RPBE-D3//r2SCAN+rVV10 gives AlMe3 adsorbed on α-cristobalite SiO2(101) with 4.9 Si-H per nm² (not dissociated, surface concentration 0.61E14 cm-2) (remark: not checked against measurements; counts from the monomer, though the vapour can be largely dimers) an adsorption energy, negative when adsorption is favourable of -0.44 eV. RPBE-D3//r2SCAN+rVV10 predicts that Ti(NMe2)4 adsorbed on Si(100)-(2×1), with one F on each dimer atom (coverage 0.85 per nm², intact) (remark: not checked against measurements; partly dissociated, with a bond stretched by over 18%; at best metastable, as a reacted form is lower in r2SCAN+rVV10) has an adsorption energy, negative when adsorption is favourable of -0.89 eV. HSE06-D3//r2SCAN+rVV10 predicts that HNEt2 adsorbed on fluorinated α-Al2O3(0001), with 15.3 bridging F per nm² (not dissociated, surface concentration 0.73E14 cm-2) (remark: not checked against measurements) has an adsorption energy, negative when adsorption is favourable of -0.46 eV. r2SCAN+rVV10//rev-vdW-DF2 gives adsorbed acacH on Mo(110) (Hacac: acetylacetone (enol)) (remark: the same calculation in rev-vdW-DF2 missed its lab check) a surface binding energy of the adsorbate, Eb (negative if bound) of -2.93 eV and a formation energy (gas-phase references: CH4, H2O, H2) of 3.09 eV. ωB97M-V//r2SCAN+rVV10 gives MoOCl4 on the hydroxylated (-111) facet of monoclinic-phase ZrO2 bearing 4.5 bridging OH nm⁻² (not dissociated, surface concentration 0.75E14 cm-2) (remark: not checked against measurements; a bond of the surface opens) an adsorption energy, negative when adsorption is favourable of -2.67 eV. ωB97M-V//r2SCAN+rVV10 predicts that N2O adsorbed on bare β-Si3N4(0001) (coverage 0.67 per nm², intact) (remark: not checked against measurements; the surface is metastable, as it has a lower form) has an adsorption energy, negative when adsorption is favourable of -2.67 eV. HSE06-D3//r2SCAN+rVV10 gives SiMe3Cl adsorbed on hydroxylated monoclinic HfO2(-111), with 2.3 terminal OH, 2.3 bridging OH and 2.3 H2O per nm² (not dissociated, surface concentration 0.76E14 cm-2) (remark: not checked against measurements) an adsorption energy, negative when adsorption is favourable of -0.77 eV. HSE06-D3//r2SCAN+rVV10 predicts that AlCl3 adsorbed on GaN(0001), with NH2 on three in four of the top Ga atoms and NH3 on the rest (coverage 0.95 per nm², intact) (remark: not checked against measurements; the slab has an unscreened polarization field; counts from the monomer, though the vapour can be largely dimers) has an adsorption energy, negative when adsorption is favourable of -2.04 eV. RPBE//rev-vdW-DF2 predicts that AlHI2 on Al/Co-terminated CoAl(110) (remark: the same calculation in rev-vdW-DF2 missed its lab check; an adsorbate has partly split; some starts fell apart, so it may be short-lived) has a surface binding energy of the adsorbate, Eb (negative if bound) of -2.16 eV and a formation energy E_f with respect to solid aluminum and gaseous HI and H2 of -3.60 eV. rev-vdW-DF2 gives surface-bound Al(N(CH3)2)3 on IrAl (110), Al/Ir-terminated (remark: this method missed its lab check) a surface binding energy of the adsorbate, Eb (negative if bound) of -2.97 eV and a formation energy (reference phases: Al(s), CH4(g), NH3(g), H2(g)) of 2.00 eV. vdW-DF2 gives HNEt2 adsorbed on Ru(0001), with a full layer of H in fcc hollows (coverage 0.99 per nm², intact) (remark: not checked against measurements) an adsorption energy, negative when adsorption is favourable of -0.44 eV. RPBE//rev-vdW-DF2 gives CH3I on Si-terminated tetragonal MoSi2(112) (remark: the same calculation in rev-vdW-DF2 missed its lab check) a surface binding energy of the adsorbate, Eb (negative if bound) of -0.02 eV and a formation energy (gas-phase references: CH4, HI, H2) of 0.72 eV.